DFT results

compound; space group; case; method; long-wavelength refractive index (IPA); long-wavelength birefringence in the independent-particle approximation
CdZn2Te3; Cc; gap: own, wavelength: 589, thickness: 500; r2SCAN with independent particles and HSEsol's gap, at long wavelengths; 2.74; 0.009